We ran r²SCAN, of the electrons alone, at long wavelengths on LiZnI5 (P1) and found that its birefringence is 0.680. We ran r²SCAN, of the electrons alone on NbVS4Br4 (C2) and found that its birefringence is 0.564 and its index of refraction (n) is 2.443. When hexagonal rubidium yttrium telluride RbYTe2 (#194) is calculated with r²SCAN, of the electrons alone, at long wavelengths, the birefringence is 0.329 and the index of refraction (n) is 2.406. When orthorhombic potassium silver niobium sulfide K2AgNbS4 (#70) is calculated with r²SCAN, of the electrons alone, at long wavelengths, the birefringence is 0.302 and the index of refraction (n) is 2.059.